DFT results

According to DFT-HSE06, LuBiSe<sub>3</sub> in #11 has a calculated least direct gap of 2.37 eV.
At the DD-r2SCANH with spin-orbit coupling level, Cs3AuSn2O3 in P-3m1 shows a calculated band gap of 2.29 eV.
According to r2SCAN+U, K<sub>2</sub>LiV<sub>3</sub>O<sub>9</sub> in #33 has a calculated band gap of 2.44 eV.
According to DFT-HSE06, CsCuAl<sub>2</sub>S<sub>4</sub> in #28 has a calculated band gap of 3.49 eV.
According to r2SCAN+U, MoSi2O5(AsO4) in Pc has a density of 3.57 g/cm³.
At the DFT-PBE level, NdOs2Si2 in I4/mmm shows a shear modulus of 87 GPa and a Young's modulus of 219 GPa.
According to r2SCAN+U, Fe3VO6 in P1 has an energy of formation of -1.88 eV per atom.
At the DFT-r2SCAN level, BaSi<sub>5</sub>PN<sub>9</sub> in #1 shows a density of 3.85 g/cm³, an energy above competing phases of 60 meV/atom and a cohesive energy of 5.70 eV/atom.
According to HSE06 with 35% exact exchange, Rb2InAsCl6 in No. 225 (share: 35) has a band gap by HSE06 with 35% exact exchange of 0.34 eV.
According to DD-r2SCANH with spin-orbit coupling, Na<sub>3</sub>MoO<sub>3</sub>F<sub>3</sub> in #146 has a calculated band gap of 8.06 eV.
At the r2SCAN+rVV10 level, InSnTe in #166 shows a calculated band gap of 0.06 eV.
According to r2SCANh, Ruddlesden-Popper Ba<sub>2</sub>ZrS<sub>4</sub> has a calculated least direct gap of 1.62 eV, a density of 4.19 g/cm³ and an energy above competing phases of -9 meV/atom.
At the DFT-r2SCAN level, KHBPO<sub>5</sub> in #9 shows an energy of formation of -2.25 eV per atom.
According to r2SCAN+rVV10, NbNS in #59 has an energy of formation of -1.05 eV per atom.
At the PBE+U fit to orders level, Cr<sub>2</sub>TiNbO<sub>8</sub> in #44 (transition: Curie) shows a Curie-Weiss temperature by the fit to orders of 407 K, a magnon bandwidth by the fit to orders of 173 meV and a spin-wave stiffness by the fit to orders of 93 meV Å².
According to DFT-r2SCAN, Pd<sub>2</sub>AlSi in #4 has a volume of 14.1 Å³ per atom.
According to HSE06 under pressure (with r2SCAN's cells and pressures), Ba<sub>3</sub>(CN<sub>2</sub>)<sub>2</sub>Te in #164 has a HSE06 gap's slope with the logarithm of the volume of 1.63 eV and a least direct HSE06 gap's slope with the logarithm of the volume of 1.63 eV.
At the DFT-r2SCAN level, KB<sub>3</sub>C in #62 shows a volume of 9.7 Å³ per atom.
At the DFT-PBE level, K<sub>3</sub>TaS<sub>4</sub> in #217 shows an energy of formation of -1.26 eV per atom.
At the HSEsol level, In<sub>4</sub>SnTeBr<sub>4</sub> in #44 shows a calculated band gap of 0.72 eV.
According to DFT-r2SCAN, rock-salt HfC in #225 has an energy of formation of -1.09 eV per atom. In the lab, it shows a formation enthalpy of -55 kcal/mol (cubic face-centered).
According to DFT-r2SCAN, Cs5CoCl6F2 in P4/mmm has a largest atomic moment of 2.98 μB and a magnetisation of 0.00 T.
According to DFT-r2SCAN, LiCa<sub>7</sub> in #229 has a net moment of 0.00 μB per atom.
At the DFT-r2SCAN level, Sc2O2(SO4) in I-42m shows a volume of 10.8 Å³ per atom.
At the PBEsol+DMFT at 600 K with a fixed double counting level, Co<sub>3</sub>Si in #225 (double counting: fixed, kelvin: 600) shows a magnetic ions' share of the states at the poorer edge of the gap by DMFT, taken as 0 if there is no gap or a wide band sets it of 0.0 %.
According to DFT-r2SCAN, YMgRuH<sub>6</sub> in #216 has a density of 4.50 g/cm³, an energy above competing phases of 49 meV/atom, a cohesive energy of 3.37 eV/atom and a states at Fermi level of 0.26 per eV per atom.
At the DFT-r2SCAN level, Na<sub>5</sub>Au<sub>3</sub>O<sub>2</sub> in #123 shows a volume of 18.4 Å³ per atom.
At the DFT-r2SCAN level, Y2UOs2 in P4/mbm shows a volume of 22.2 Å³ per atom.
According to HSEsol, Li<sub>2</sub>CuP in #194 has an energy of formation of -0.65 eV per atom.
According to DFT-r2SCAN, A15 Mo3Ga in Pm-3n has a bulk modulus of 244 GPa.
According to DFT-r2SCAN, NpSe2 in Cmcm has a largest atomic moment of 3.58 μB and a size of the spin polarisation at Fermi level of 89 %.
According to r2SCANh, BeAl<sub>2</sub>S<sub>4</sub> in #62 has a volume of 16.5 Å³ per atom.